Calculated properties

monoclinic Zr2Sc4N3S3 (C2/c) by HSE06 -> calculated band gap 0.00 eV
tetragonal Ce2CaS2F4 (I4/mmm) by r2SCAN shifted to the HSE06 gap -> zero-frequency electronic refractive index 2.05, high-frequency dielectric constant 4.20, 589 nm refractive index 2.25, Δn(λ → ∞) 0.219, optical anisotropy Δn (589 nm) 0.600, direct-transition absorption onset at α = 1 × 10⁴ cm⁻¹ 2.19 eV
triclinic Al11Cr4 (P-1) by r²SCAN -> Cr 3d orbital occupancy per atom 5.4, Cr 3d-band center vs. E_F (occupied states) -1.91 eV, Al 3p orbital occupancy per atom 2.1, Al 3p-band center vs. E_F (occupied states) -3.98 eV
tetragonal Mn2La2O3Se2 (I4/mmm) by r²SCAN -> V_zz(La) 10.2 ×10²¹ V/m², electric field gradient asymmetry η at the lanthanum nucleus 0.00, unsigned quadrupole coupling constant (QCC) of La 50.6 MHz, highest-frequency La NQR line 10.8 MHz, V_zz(Mn) -8.14 ×10²¹ V/m², electric field gradient asymmetry η at the manganese nucleus 0.02
monoclinic CdAg2SiTe3S (Cm) by r2SCAN+rVV10 -> hydrostatic pressure coefficient of the energy gap 78.0 meV/GPa, calculated volume deformation potential of the band gap a_V -3.67 eV, incompressibility K 47.0 GPa
tetragonal SnTaZr (I4/mmm) by r²SCAN -> L* 76, color coordinate a* 3, CIELAB yellow-blue coordinate b* 2, chroma in the CIE L*a*b* colour space 4
Ba2Au3Ga4Al (P-4m2) by r²SCAN -> interband contribution to ε_2 at 3 eV 11, interband contribution to ε_2 at 5 eV 6.0
trigonal NpGaBaO6 (P312) by r²SCAN -> average volume per atom 15.9 Å³ per atom
tetragonal In5Ru4La9 (I4/mmm) by r²SCAN -> average Bader volume per La atom 25.3 Å3, average Bader volume per Ru atom 25.4 Å3, average Bader volume per In atom 33.2 Å3
Cs2GeSe2S (C2/m) by r2SCAN+rVV10 -> Cs 5p orbital occupancy per atom 6.0, Cs 5p-band center vs. VBM (occupied states) -7.68 eV, Ge 4s orbital occupancy per atom 1.2, Ge 4s-band center vs. VBM (occupied states) -9.31 eV, Ge 4p orbital occupancy per atom 2.2, Se 4p orbital occupancy per atom 4.9
Ni2Cu5Zn5 (C2/m) by r²SCAN -> enthalpy of formation -0.11 eV atom⁻¹
tetragonal ZnIrHf2 (P4/mmm) by r²SCAN -> interband contribution to ε_2 at 3 eV 12, interband contribution to ε_2 at 5 eV 13